First-principles data

Sb₂S₃ (C2/m, no. 12) by LDA -> theoretical band gap 0.94 eV; vs expt.: Sb2S3 (orthorhombic, Pnma): band gap = 1.72 eV (298 K, direct)
Ge₂Si (I-4m2, no. 119), (100) face, film thickness: 8.0 Å, termination: H by HSE03 -> theoretical band gap 1.72 eV
ScTaGa₂Si₂ (C2, no. 5), (100) face, 4.5 Å thick film by PBE -> theoretical band gap 0.00 eV
Ga6Te3Se2S, sheet by HSE06 -> theoretical band gap 2.00 eV